Calculations on intermetallic RbSn [I41/acd] with DFT-HSE06 yield a calculated Eg of 1.24 eV.